Computed values

* methylated amorphous SiO2 (a model of SiOCH), with 2.8 Si-CH3 and 1.4 OH per nm², reaction O-H* + Hf(MeCp)2Me2 → O-Hf(MeCp)2Me* + CH4 (Hf(MeCp)2Me2 = dimethylbis(methylcyclopentadienyl)hafnium), 1.45 nm² cell, gas at 10 Pa: transition-state theory on optB88-vdW//r2SCAN+rVV10 (remark: not checked against measurements; one patch of a glass that a learned potential made; the slab may have a lower form) Arrhenius desorption energy E$_{des}$ of the gaseous product, T = 250 °C 0.11 eV, log10 of the first-order rate constant for desorption of the gaseous product in s⁻¹ at 250 °C 11.9